monoclinic Na2AgAl3O6 (C2/m, monoclinic)
functional: DFT (PBEsol)
remark: doubtful: the cell and its end members may not have kept one structure
energy of mixing from NaAlO2 and AgAlO2 in the R-3m structure: 30.02 meV/atom